Q: What does rev-vdW-DF2//r2SCAN+rVV10 give for the reaction Mo(CO)6 → Mo(CO)5* + CO at a full inhibitor layer of trimethoxy(phenyl)silane (bound by SiPh(OMe)3 + H* → SiC8H11O2* + CH4O; 2.1 per nm²) on amorphous SiO₂ surface with an OH density of 4.1 nm⁻² (supercell area of 1.45 nm²) (remark: not checked against measurements; one patch of a glass that a learned potential made; the slab has a lower form)?
A: The E(adsorbed products) − E(separated reactants) is 1.53 eV and the reaction energy between isolated reactants and isolated products is 0.92 eV.

Task: estimate the HSE06 at r2SCAN's lattice result for the H-Al pair (Hᵢ–Al_Y) in cubic yttria (charge +1, C1 symmetry, local vibrational mode: the 2nd highest of 6, a bend or wag of H across its bond to O) (remark: the structure may be metastable in r2SCAN).
Answer: harmonic wavenumber ν̃ 1029 cm⁻¹

Task: estimate the ωB97M-V//ωB97X-D3(BJ) result for the gas-phase dissociation YCl2(SMe)⁻ → YCl(SMe) + Cl⁻ (remark: not checked against measurements).
Answer: E_diss at 0 K 3.11 eV

Task: estimate the HSE06 result for V_O–H complex near the a-HfO₂/a-SiO₂ interface (1.2 Å deep in a-HfO₂, measured from interface 1) (remark: one site in one model; a nearby site is lower; a lower state of another sort isn't counted; a lower structure may be missing; the passivant doesn't stay bonded at the defect; includes a wider rearrangement of the stack; not checked against measurements).
Answer: energy gain on capture of a free H atom (positive if bound), Fermi level at the a-HfO₂ valence band maximum 5.80 eV and energy required to remove the H atom to a free atom, with the Fermi level at midgap of amorphous HfO₂ 3.02 eV

Task: estimate the ωB97M-V//ωB97X-D3(BJ) result for the gas-phase dissociation C2HF5⁻ (much stretched) → CHF2CF2⁻ + F (parent molecule: pentafluoroethane) (remark: not checked against measurements; the ion is at best metastable).
Answer: E_diss at 0 K 2.92 eV

Q: What does detailed balance with unit sticking on rev-vdW-DF2 give for Cu(dmap)2 adsorbed on Cu(111) (dmap: 1-dimethylamino-2-propoxide) (remark: this method missed its lab check on binding energies)?
A: The log10(kd/s⁻¹) for desorption at 200 °C is -5.4, the log10(kd/s⁻¹) for desorption at 300 °C is -1.3 and the log10(kd/s⁻¹) for desorption at 400 °C is 1.5.

Q: What does r2SCAN give for yttrium tetraboride [P4/mbm] (DFT-r2SCAN optimised crystal structure)?
A: The ballistic conductance per unit area across the (001) plane is 0.329 ×10¹⁵ S/m², the ballistic conductance per unit area across the (100) plane is 0.206 ×10¹⁵ S/m², the ballistic conductance per unit area across the (110) plane is 0.200 ×10¹⁵ S/m², the ballistic conductance per unit area across the (101) plane is 0.298 ×10¹⁵ S/m² and the ballistic conductance per unit area across the (111) plane is 0.279 ×10¹⁵ S/m².

Task: estimate the rev-vdW-DF2 result for Ni(NO)* on the Ni-terminated δ-Ni₂Si(100) surface (axes b < a < c).
Answer: nearest-neighbour Ni_ads–Si_surf distance 2.37 Å, shortest nickel-nickel bond from adsorbate to surface 2.45 Å, Ni–N bond length in the adsorbate 1.66 Å and N–O bond length in the adsorbate 1.16 Å

Task: estimate the scalar-relativistic Hartree-Fock result for a free pair of neutral magnesium and nickel atoms (b = 0 trajectory on the lowest electronic state found, as a function of relative translational energy) (remark: not checked against measurements).
Answer: classical turning point at 3 eV 1.939 Å, classical turning point at 10 eV 1.467 Å, classical turning point at 30 eV 1.140 Å, classical turning point at 100 eV 0.876 Å, classical turning point at 300 eV 0.650 Å and classical turning point at 1000 eV 0.4348 Å

Q: What does rev-vdW-DF2 give for RuI₃ on the Ru/Si-terminated CsCl-type RuSi(110) surface (remark: this method missed its lab check)?
A: The E_ads (negative if bound) is -5.49 eV and the E_form (ref. Ru(s), HI(g), H₂(g)) is -3.80 eV.

Task: estimate the r2SCAN+rVV10//rev-vdW-DF2 result for AlBrCl* → AlBr* + Cl* on the Al-terminated Al₃Ta(110) surface (remark: the same calculation in rev-vdW-DF2 missed its lab check; the top lies below the separated reactants or products).
Answer: transition-state energy relative to the adsorbed reactant 0.58 eV

Q: What does r2SCAN+rVV10//rev-vdW-DF2 give for the reaction CH2CHOH* → CH2COH* + H* on Rh(111) (remark: the same calculation in rev-vdW-DF2 missed its lab check; the slab's lower magnetic state isn't used)?
A: The transition-state energy relative to the adsorbed reactant is 0.40 eV and the saddle-point energy with respect to the gaseous reactant is -1.21 eV.

Q: What does HSE06 on r2SCAN geometries give for an In atom (bonded to 4 O at 2.03 to 2.15 Å) in In-Ga-Zn oxide (amorphous, 1:1:2 metal atomic ratio) (defect-free quenched configuration #4) (remark: such values missed their lab check, which had only other elements; a learned potential made the glass)?
A: The QCC C_Q for In-115 is -263 MHz.

Q: What does r2SCAN give for C at the N position in β-silicon nitride (3-fold Si-coordinated N site, mean distance 1.74 Å, total magnetic moment 1 μB for q = 0 and 0 μB for q = -1, metastable configuration for q = 0) (remark: such barriers missed their lab check, and real ones can be far lower)?
A: The ΔEb for h⁺ capture (Marcus), initial charge state -1 is 0.16 eV.

Q: What does PBEsol on r2SCAN+rVV10 geometries give for substitutional silicon at the Zr site in the 180° polarization domain wall lying on (010) in Pca2_1 ZrO₂ (tetragonal order retained and polar layers in registry across the DW, defect charge 0, site (0, 0, 0) of the nonpolar reference cell, 1 defect/54 Å² of DW, DW propagation by intra-tetrahedral O displacement) (remark: not checked against measurements; the defect partly reverses its neighbours; the wall slides freely from some places)?
A: The overall energy barrier for the domain wall to pass the defect, easier direction is 0.928 eV and the maximum cumulative energy rise as the domain wall passes the defect, harder direction is 0.928 eV.

Task: estimate the HSE06 on r2SCAN geometries result for one Mg interstitial in FSG (SiOF) with 7% F (charge state 0, averaged over the lowest-energy site in each cell) (remark: not checked against measurements; the glass is a bond-switching model).
Answer: solution energy (atomic Mg reference) -0.50 eV

Q: What does PBEsol on r2SCAN+rVV10 geometries give for a free-standing (011) slab of polar orthorhombic (Pca21) ZrO₂ with 8 cation layers (polar c direction, ε∥ = -3% (biaxial), both faces bare, their signs taken from the polarization as cut) (remark: not checked against measurements; the film left that phase as it relaxed, and what it became depends on the search)?
A: The slab excess energy over the equally strained bulk, divided by the combined area of both faces is 1.081 J/m^2, the energy with respect to strain-free monoclinic bulk (P21/c) is 408.9 meV per cation and the ΔE_vac (P+ surface minus P− surface) is 0.01 eV.

Q: What does unimolecular rate theory on ωB97M-V//PBE0-D3(BJ) give for gaseous RhCp(CO)2 (10 Pa in a N₂ background of 100 Pa) (remark: this method missed its lab check on main-group rates; a ground state's spin is unsure)?
A: The log10 of the upper-bound overall first-order rate of one-step unimolecular decomposition in s⁻¹ at 100 °C is -11.3, the log10 of the upper-bound overall first-order rate of one-step unimolecular decomposition in s⁻¹ at 200 °C is -5.1, the log10 of the upper-bound overall first-order rate of one-step unimolecular decomposition in s⁻¹ at 300 °C is -1.1, the log10 of the upper-bound overall first-order rate of one-step unimolecular decomposition in s⁻¹ at 400 °C is 1.8 and the T(k_tot,upper = 0.01 s⁻¹) for one-step unimolecular decomposition is 275 °C.

Q: What does HSE06 give for an O₂_i molecule in a-In-Ga-Zn-O at an In:Ga:Zn atomic ratio of 3:1:2 (at the edge of a void, settling at charge 0 as a triplet O₂ molecule attached by a 2.59 Å O–In bond, the remaining O having zero metal coordination) (remark: a learned potential made the glass; not checked against measurements, and a related check on crystals missed; one site in one model)?
A: The defect correlation energy U_eff is 0.30 eV.

Task: estimate the RPBE ΔSCF on r2SCAN+rVV10 geometries result for a surface Ir atom (bonded to 9 Ir, and to C of the adsorbate; 0.1 Å above the adsorbate-free surface's top heavy atom) beside reacted ZnMe2 (split into CH3Zn (on Ir) and CH3 (on Ir)) on adsorbate-free Ir (111) facet (adsorption density 0.98 nm⁻²) (remark: its lab check passed, but had no case like this; other products may be lower).
Answer: BE(Ir 4f7/2) relative to the Fermi edge with single-line experimental calibration 60.49 eV and Ir 4f7/2 core-level shift with respect to the substrate line -0.32 eV

Q: What does HSE06 give for Ir at the Hf position in monoclinic hafnia [P2₁/c] (total magnetic moment 0 μB for q = -1 and 1 μB for q = -2) (remark: a lower electronic state was found; one charge is never the lowest (negative U); one vibration describes it poorly; such values missed their lab check)?
A: The Huang–Rhys factor S for relaxation in charge state -1 from the geometry of charge state -2 is 120, the effective phonon frequency ħΩ for charge state -1 in the -1/-2 configuration coordinate diagram is 26 meV and the effective phonon frequency ħΩ for charge state -2 in the -1/-2 configuration coordinate diagram is 16 meV.

Q: What does LAK on r2SCAN geometries give for an O atom (bonded to 1 In and 2 Ga; 3.76 Å from the defect) at interstitial H (charge -1; as H on metal; nearest metals Zn at 1.8 Å, In at 1.9 Å, Zn at 3.0 Å, Zn at 3.1 Å and In at 3.2 Å) in In-Ga-Zn oxide (amorphous, 4:2:3 metal atomic ratio) (remark: such values missed their lab check; a learned potential made the glass; usually not the lowest form at this charge)?
A: The ¹⁷O NMR quadrupolar coupling parameter C_Q is 5.05 MHz.

Q: What does rev-vdW-DF2//r2SCAN+rVV10 give for H₂O₂ on fluorinated alpha-Al₂O₃(0001) with 15.3 bridge-bonded F per nm² (undissociated, 0.73 molecules/nm²) (remark: not checked against measurements)?
A: The adsorption energy E_ads (negative = exothermic) is -0.17 eV.

Q: What does r2SCAN+rVV10//rev-vdW-DF2 give for the dissociation of adsorbed CHCHCH(O)CHCCC into adsorbed CCHCH(O)CHCCC and H on Ru(101̄1) (remark: the same calculation in rev-vdW-DF2 missed its lab check)?
A: The transition-state energy relative to the adsorbed reactant is 0.23 eV.